crystal & space group & system & method & remark & result \\
\hline
YRu$_{3}$Si$_{2}$ & #191 & (21$\bar{3}$1) facet & DFT-PBEsol & - & E$_{vac}$ − E$_{F}$ 4.52 eV \\
Cr3TiTe8 & P-3m1 & - & r2SCAN+rVV10 & - & magnetization M 0.64 μB per atom \\
Sc$_{5}$Ge$_{3}$ & #193 & - & DFT-r2SCAN & - & shear modulus 73 GPa; Young's modulus (Y) 172 GPa \\
TlDy$_{6}$S$_{4}$ & #12 & (131) facet & DFT-r2SCAN & on (131), with the saddle 0.15 eV below the gas & r2SCAN activation energy for NH$_{3}$ dissociation from the gas phase 0.00 eV \\